formula  functional  remark  activation energy (Ea) relative to the adsorbed reactant state [eV]
SiCl₃F* → SiCl₃* + F* on the Si-terminated NiSi₂(111) surface  RPBE//rev-vdW-DF2  only an estimate, as no saddle converged; the reactant is unbound in this method, so this means little  0.98